First-principles data

r2SCAN meta-GGA predicts that Y5Ge3 (10-12) (#193) has a surface energy of 1.16 J/m².
r2SCAN meta-GGA predicts that Cr3Ta9S16 (10-13) (#164) has a surface energy of 1.08 J/m².
r2SCAN+rVV10 predicts that the (10-1) surface of Mg3HfO2(BO3)2 (P21/c) has a surface energy of 1.20 J/m².
r2SCAN+U gives Mn2Sc3AlO8 (210) (#212) a surface energy of 1.62 J/m².
r2SCAN+rVV10 gives the (11-22) surface of CsNO3 (P31) a surface energy of 0.27 J/m².
GGA-PBEsol gives Ni2Ga2Al (01-12) (#164) (spin polarization neglected) a surface energy of 1.77 J/m².
r2SCAN meta-GGA gives ErPt3Ga2 (10-13) (#194) a surface energy of 1.51 J/m².
r2SCAN meta-GGA gives the (22-1) surface of YMgAlGeO6 (P21/c) a surface energy of 1.14 J/m².
r2SCAN meta-GGA gives Cu3O4 (111) (#2) a surface energy of 0.62 J/m².
r2SCAN meta-GGA gives Ti2NbWC4 (10-10) (#194) a surface energy of 2.34 J/m².
r2SCAN meta-GGA gives the (111) surface of TiV4MnRu2 (P4/mmm) a surface energy of 2.82 J/m².
r2SCAN meta-GGA gives Co3BeSi2 (131) (#65) a surface energy of 1.98 J/m².
r2SCAN meta-GGA predicts that the (010) surface of PaNi (Cmcm) (no spin) has a surface energy of 1.51 J/m².
r2SCAN meta-GGA gives the (011) surface of Y2Be2FeSi2O10 (P21/c) a surface energy of 1.22 J/m².
r2SCAN meta-GGA gives Ti2FePd (110) (#225) a surface energy of 1.79 J/m².
r2SCAN+rVV10 gives BHS (0001) (#160) a surface energy of 0.10 J/m².
r2SCAN meta-GGA gives the (0001) surface of Ti6O2N (P-31m) a surface energy of 2.06 J/m².
r2SCAN meta-GGA gives hexagonal antiperovskite Ba3SbN (10-11) (remark: may be polar) a surface energy of 0.52 J/m².
r2SCAN meta-GGA predicts that WSi2 (010) (#12) has a surface energy of 2.18 J/m².
r2SCAN meta-GGA gives Fe2O3 (100) (#36) a surface energy of 0.97 J/m². In experiments on Fe2O3 (haematite, R-3c), the mean surface energy is 1.357 J/m² (surface free energy in vacuo).
r2SCAN meta-GGA predicts that PbSiO4 (100) (#141) has a surface energy of 0.75 J/m².
r2SCAN meta-GGA predicts that Ti3Os4Ge (211) (#229) has a surface energy of 3.06 J/m².
r2SCAN meta-GGA predicts that the (118) surface of V5B6 (I41/amd) has a surface energy of 3.39 J/m².
r2SCAN meta-GGA gives Nb6I13F (111) (#41) a surface energy of 0.08 J/m².
r2SCAN+rVV10 predicts that W2Te3Se (0001) (#156) has a surface energy of 0.20 J/m².
r2SCAN+U gives Zn5Ni24VO30 (20-1) (#12) a surface energy of 1.38 J/m².
r2SCAN+rVV10 predicts that KBa7Sb3Te3 (3-2-12) (#146) (remark: may be polar) has a surface energy of 0.61 J/m².
r2SCAN meta-GGA predicts that NaSrSiTe3 (33-1) (#12) has a surface energy of 0.35 J/m².
r2SCAN meta-GGA gives BeAl2O4 (201) (#62) a surface energy of 2.04 J/m².
r2SCAN meta-GGA predicts that the (001) surface of LiCa2ICl4 (P-1) has a surface energy of 0.04 J/m².
r2SCAN+rVV10 predicts that SrPb2S3 (150) (#71) has a surface energy of 0.50 J/m².
r2SCAN meta-GGA predicts that SrCu2Al2 (114) (#139) has a surface energy of 1.09 J/m².